First-principles data

Within G0W0@ωB97X-D3(BJ)//ωB97X-D3(BJ), gaseous MoO2EtCl (name: chloro(ethyl)dioxomolybdenum) (remark: not checked against measurements) is found to have an EB of occupied level 1 (numbered from the HOMO, degenerate levels grouped) of 10.8 eV, an EB of occupied level 2 (numbered from the HOMO, degenerate levels grouped) of 11.7 eV, an EB of occupied level 3 (numbered from the HOMO, degenerate levels grouped) of 12.1 eV, an EB of occupied level 4 (numbered from the HOMO, degenerate levels grouped) of 12.7 eV, an EB of occupied level 5 (numbered from the HOMO, degenerate levels grouped) of 13.4 eV and an EB of occupied level 6 (numbered from the HOMO, degenerate levels grouped) of 13.4 eV.
Within G0W0@ωB97X-D3(BJ)//ωB97X-D3(BJ), gaseous ZrF2(OH) (name: difluoro(hydroxo)zirconium) (remark: not checked against measurements) is found to have an EB of occupied level 1 (numbered from the HOMO, degenerate levels grouped) of 7.4 eV, an EB of occupied level 2 (numbered from the HOMO, degenerate levels grouped) of 12.7 eV, an EB of occupied level 3 (numbered from the HOMO, degenerate levels grouped) of 14.5 eV, an EB of occupied level 4 (numbered from the HOMO, degenerate levels grouped) of 14.8 eV, an EB of occupied level 5 (numbered from the HOMO, degenerate levels grouped) of 15.4 eV and an EB of occupied level 6 (numbered from the HOMO, degenerate levels grouped) of 17.5 eV.
Within G0W0@ωB97X-D3(BJ)//ωB97X-D3(BJ), gaseous GeMe3(StBu) (name: (tert-butanethiolato)trimethylgermane) is found to have an EB of occupied level 1 (numbered from the HOMO, degenerate levels grouped) of 8.5 eV, an EB of occupied level 2 (numbered from the HOMO, degenerate levels grouped) of 9.8 eV, an EB of occupied level 3 (numbered from the HOMO, degenerate levels grouped) of 10.5 eV, an EB of occupied level 4 (numbered from the HOMO, degenerate levels grouped) of 10.8 eV, an EB of occupied level 5 (numbered from the HOMO, degenerate levels grouped) of 11.3 eV and an EB of occupied level 6 (numbered from the HOMO, degenerate levels grouped) of 12.1 eV.
Within G0W0@ωB97X-D3(BJ)//ωB97X-D3(BJ), gaseous Cu(NHMe) (name: (methylamido)copper) (remark: not checked against measurements) is found to have an EB of occupied level 1 (numbered from the HOMO, degenerate levels grouped) of 7.6 eV, an EB of occupied level 2 (numbered from the HOMO, degenerate levels grouped) of 9.0 eV, an EB of occupied level 3 (numbered from the HOMO, degenerate levels grouped) of 10.2 eV, an EB of occupied level 4 (numbered from the HOMO, degenerate levels grouped) of 10.5 eV, an EB of occupied level 5 (numbered from the HOMO, degenerate levels grouped) of 11.5 eV and an EB of occupied level 6 (numbered from the HOMO, degenerate levels grouped) of 13.3 eV.
gaseous InCl2 (name: indium dichloride) was studied in G0W0@ωB97X-D3(BJ)//ωB97X-D3(BJ) (remark: not checked against measurements), where its EB of occupied level 1 (numbered from the HOMO, degenerate levels grouped) equals 9.2 eV, its EB of occupied level 2 (numbered from the HOMO, degenerate levels grouped) equals 11.6 eV, its EB of occupied level 3 (numbered from the HOMO, degenerate levels grouped) equals 11.9 eV, its EB of occupied level 4 (numbered from the HOMO, degenerate levels grouped) equals 12.2 eV, its EB of occupied level 5 (numbered from the HOMO, degenerate levels grouped) equals 12.8 eV and its EB of occupied level 6 (numbered from the HOMO, degenerate levels grouped) equals 14.2 eV.
gaseous AsOI2 (name: diiodooxoarsenic) was studied in G0W0@ωB97X-D3(BJ)//ωB97X-D3(BJ) (remark: not checked against measurements), where its EB of occupied level 1 (numbered from the HOMO, degenerate levels grouped) equals 9.5 eV, its EB of occupied level 2 (numbered from the HOMO, degenerate levels grouped) equals 10.1 eV, its EB of occupied level 3 (numbered from the HOMO, degenerate levels grouped) equals 10.3 eV, its EB of occupied level 4 (numbered from the HOMO, degenerate levels grouped) equals 10.3 eV, its EB of occupied level 5 (numbered from the HOMO, degenerate levels grouped) equals 10.7 eV and its EB of occupied level 6 (numbered from the HOMO, degenerate levels grouped) equals 10.7 eV.
Within G0W0@ωB97X-D3(BJ)//ωB97X-D3(BJ), gaseous RuCpCl(CO)2 (name: dicarbonylchloro(cyclopentadienyl)ruthenium) (remark: not checked against measurements) is found to have an EB of occupied level 1 (numbered from the HOMO, degenerate levels grouped) of 8.4 eV, an EB of occupied level 2 (numbered from the HOMO, degenerate levels grouped) of 8.8 eV, an EB of occupied level 3 (numbered from the HOMO, degenerate levels grouped) of 9.4 eV, an EB of occupied level 4 (numbered from the HOMO, degenerate levels grouped) of 10.4 eV, an EB of occupied level 5 (numbered from the HOMO, degenerate levels grouped) of 10.5 eV and an EB of occupied level 6 (numbered from the HOMO, degenerate levels grouped) of 10.8 eV.
Within G0W0@ωB97X-D3(BJ)//ωB97X-D3(BJ), gaseous SeMe(iPr) (name: isopropyl(methyl)selenium) is found to have an EB of occupied level 1 (numbered from the HOMO, degenerate levels grouped) of 8.2 eV, an EB of occupied level 2 (numbered from the HOMO, degenerate levels grouped) of 10.5 eV, an EB of occupied level 3 (numbered from the HOMO, degenerate levels grouped) of 11.6 eV, an EB of occupied level 4 (numbered from the HOMO, degenerate levels grouped) of 12.6 eV, an EB of occupied level 5 (numbered from the HOMO, degenerate levels grouped) of 14.0 eV and an EB of occupied level 6 (numbered from the HOMO, degenerate levels grouped) of 14.7 eV.
gaseous SiCp (name: (cyclopentadienyl)silicon) was studied in G0W0@ωB97X-D3(BJ)//ωB97X-D3(BJ) (remark: not checked against measurements), where its EB of occupied level 1 (numbered from the HOMO, degenerate levels grouped) equals 6.0 eV, its EB of occupied level 2 (numbered from the HOMO, degenerate levels grouped) equals 9.1 eV, its EB of occupied level 3 (numbered from the HOMO, degenerate levels grouped) equals 9.5 eV, its EB of occupied level 4 (numbered from the HOMO, degenerate levels grouped) equals 9.5 eV, its EB of occupied level 5 (numbered from the HOMO, degenerate levels grouped) equals 9.7 eV and its EB of occupied level 6 (numbered from the HOMO, degenerate levels grouped) equals 10.3 eV.
gaseous SnMe2Cl2 (name: dichlorodimethyltin) was studied in G0W0@ωB97X-D3(BJ)//ωB97X-D3(BJ), where its EB of occupied level 1 (numbered from the HOMO, degenerate levels grouped) equals 10.8 eV.
Within G0W0@ωB97X-D3(BJ)//ωB97X-D3(BJ), gaseous Ga(C5Me5)Me (name: methyl(pentamethylcyclopentadienyl)gallium) (remark: not checked against measurements) is found to have an EB of occupied level 1 (numbered from the HOMO, degenerate levels grouped) of 6.0 eV, an EB of occupied level 2 (numbered from the HOMO, degenerate levels grouped) of 7.6 eV, an EB of occupied level 3 (numbered from the HOMO, degenerate levels grouped) of 7.9 eV, an EB of occupied level 4 (numbered from the HOMO, degenerate levels grouped) of 8.1 eV, an EB of occupied level 5 (numbered from the HOMO, degenerate levels grouped) of 10.0 eV and an EB of occupied level 6 (numbered from the HOMO, degenerate levels grouped) of 10.8 eV.
gaseous Mo(CO)5(N2) (name: pentacarbonyl(dinitrogen)molybdenum) was studied in G0W0@ωB97X-D3(BJ)//ωB97X-D3(BJ) (remark: not checked against measurements), where its EB of occupied level 1 (numbered from the HOMO, degenerate levels grouped) equals 8.1 eV, its EB of occupied level 2 (numbered from the HOMO, degenerate levels grouped) equals 8.3 eV, its EB of occupied level 3 (numbered from the HOMO, degenerate levels grouped) equals 13.8 eV, its EB of occupied level 4 (numbered from the HOMO, degenerate levels grouped) equals 14.3 eV, its EB of occupied level 5 (numbered from the HOMO, degenerate levels grouped) equals 15.3 eV and its EB of occupied level 6 (numbered from the HOMO, degenerate levels grouped) equals 15.4 eV.
Within G0W0@ωB97X-D3(BJ)//ωB97X-D3(BJ), gaseous CrOF2 (name: difluorooxochromium) (remark: not checked against measurements) is found to have an EB of occupied level 1 (numbered from the HOMO, degenerate levels grouped) of 11.8 eV, an EB of occupied level 2 (numbered from the HOMO, degenerate levels grouped) of 11.9 eV, an EB of occupied level 3 (numbered from the HOMO, degenerate levels grouped) of 13.9 eV, an EB of occupied level 4 (numbered from the HOMO, degenerate levels grouped) of 14.2 eV, an EB of occupied level 5 (numbered from the HOMO, degenerate levels grouped) of 14.7 eV and an EB of occupied level 6 (numbered from the HOMO, degenerate levels grouped) of 14.8 eV.
Within G0W0@ωB97X-D3(BJ)//ωB97X-D3(BJ), gaseous SiMe2(tBu) (name: (tert-butyl)dimethylsilicon) (remark: not checked against measurements) is found to have an EB of occupied level 1 (numbered from the HOMO, degenerate levels grouped) of 7.4 eV, an EB of occupied level 2 (numbered from the HOMO, degenerate levels grouped) of 9.8 eV, an EB of occupied level 3 (numbered from the HOMO, degenerate levels grouped) of 10.0 eV, an EB of occupied level 4 (numbered from the HOMO, degenerate levels grouped) of 10.9 eV, an EB of occupied level 5 (numbered from the HOMO, degenerate levels grouped) of 11.8 eV and an EB of occupied level 6 (numbered from the HOMO, degenerate levels grouped) of 13.1 eV.
gaseous Ga(CF3)3 (name: tris(trifluoromethyl)gallium) was studied in G0W0@ωB97X-D3(BJ)//ωB97X-D3(BJ), where its EB of occupied level 1 (numbered from the HOMO, degenerate levels grouped) equals 12.1 eV.
gaseous MnEt(CO)5 (name: pentacarbonyl(ethyl)manganese) was studied in G0W0@ωB97X-D3(BJ)//ωB97X-D3(BJ) (remark: not checked against measurements), where its EB of occupied level 1 (numbered from the HOMO, degenerate levels grouped) equals 8.5 eV, its EB of occupied level 2 (numbered from the HOMO, degenerate levels grouped) equals 9.0 eV, its EB of occupied level 3 (numbered from the HOMO, degenerate levels grouped) equals 9.0 eV, its EB of occupied level 4 (numbered from the HOMO, degenerate levels grouped) equals 12.2 eV, its EB of occupied level 5 (numbered from the HOMO, degenerate levels grouped) equals 12.6 eV and its EB of occupied level 6 (numbered from the HOMO, degenerate levels grouped) equals 14.0 eV.
gaseous AlMe(OiPr) (name: isopropoxo(methyl)aluminium) was studied in G0W0@ωB97X-D3(BJ)//ωB97X-D3(BJ) (remark: not checked against measurements), where its EB of occupied level 1 (numbered from the HOMO, degenerate levels grouped) equals 7.5 eV, its EB of occupied level 2 (numbered from the HOMO, degenerate levels grouped) equals 10.4 eV, its EB of occupied level 3 (numbered from the HOMO, degenerate levels grouped) equals 10.6 eV, its EB of occupied level 4 (numbered from the HOMO, degenerate levels grouped) equals 10.8 eV, its EB of occupied level 5 (numbered from the HOMO, degenerate levels grouped) equals 11.1 eV and its EB of occupied level 6 (numbered from the HOMO, degenerate levels grouped) equals 11.8 eV.
gaseous CH3Cl (name: chloromethane) was studied in G0W0@ωB97X-D3(BJ)//ωB97X-D3(BJ), where its EB of occupied level 1 (numbered from the HOMO, degenerate levels grouped) equals 11.4 eV, its EB of occupied level 2 (numbered from the HOMO, degenerate levels grouped) equals 14.5 eV and its EB of occupied level 3 (numbered from the HOMO, degenerate levels grouped) equals 15.9 eV.
gaseous SbCl2(OSiMe3) (name: dichloro(trimethylsiloxo)antimony) was studied in G0W0@ωB97X-D3(BJ)//ωB97X-D3(BJ), where its EB of occupied level 1 (numbered from the HOMO, degenerate levels grouped) equals 10.5 eV.
gaseous Si3Cl8 (name: octachlorotrisilane) was studied in G0W0@ωB97X-D3(BJ)//ωB97X-D3(BJ), where its EB of occupied level 1 (numbered from the HOMO, degenerate levels grouped) equals 10.3 eV, its EB of occupied level 2 (numbered from the HOMO, degenerate levels grouped) equals 11.7 eV, its EB of occupied level 3 (numbered from the HOMO, degenerate levels grouped) equals 12.1 eV, its EB of occupied level 4 (numbered from the HOMO, degenerate levels grouped) equals 12.3 eV, its EB of occupied level 5 (numbered from the HOMO, degenerate levels grouped) equals 12.6 eV and its EB of occupied level 6 (numbered from the HOMO, degenerate levels grouped) equals 13.0 eV.
Within G0W0@ωB97X-D3(BJ)//ωB97X-D3(BJ), gaseous GaHMe (name: hydrido(methyl)gallium) (remark: not checked against measurements) is found to have an EB of occupied level 1 (numbered from the HOMO, degenerate levels grouped) of 7.5 eV, an EB of occupied level 2 (numbered from the HOMO, degenerate levels grouped) of 10.2 eV, an EB of occupied level 3 (numbered from the HOMO, degenerate levels grouped) of 10.8 eV, an EB of occupied level 4 (numbered from the HOMO, degenerate levels grouped) of 13.8 eV, an EB of occupied level 5 (numbered from the HOMO, degenerate levels grouped) of 14.1 eV and an EB of occupied level 6 (numbered from the HOMO, degenerate levels grouped) of 14.2 eV.
Within G0W0@ωB97X-D3(BJ)//ωB97X-D3(BJ), gaseous PFBr (name: bromofluorophosphorus) (remark: not checked against measurements) is found to have an EB of occupied level 1 (numbered from the HOMO, degenerate levels grouped) of 8.9 eV, an EB of occupied level 2 (numbered from the HOMO, degenerate levels grouped) of 11.4 eV, an EB of occupied level 3 (numbered from the HOMO, degenerate levels grouped) of 11.6 eV, an EB of occupied level 4 (numbered from the HOMO, degenerate levels grouped) of 11.9 eV, an EB of occupied level 5 (numbered from the HOMO, degenerate levels grouped) of 12.2 eV and an EB of occupied level 6 (numbered from the HOMO, degenerate levels grouped) of 12.3 eV.
Within G0W0@ωB97X-D3(BJ)//ωB97X-D3(BJ), gaseous Ru(CO)3 (name: tricarbonylruthenium) (remark: not checked against measurements) is found to have an EB of occupied level 1 (numbered from the HOMO, degenerate levels grouped) of 7.8 eV, an EB of occupied level 2 (numbered from the HOMO, degenerate levels grouped) of 8.5 eV, an EB of occupied level 3 (numbered from the HOMO, degenerate levels grouped) of 9.0 eV, an EB of occupied level 4 (numbered from the HOMO, degenerate levels grouped) of 10.1 eV, an EB of occupied level 5 (numbered from the HOMO, degenerate levels grouped) of 14.4 eV and an EB of occupied level 6 (numbered from the HOMO, degenerate levels grouped) of 15.5 eV.
gaseous InCl2(dmp) (name: dichloro(3-dimethylaminopropyl)indium) was studied in G0W0@ωB97X-D3(BJ)//ωB97X-D3(BJ), where its EB of occupied level 1 (numbered from the HOMO, degenerate levels grouped) equals 9.5 eV.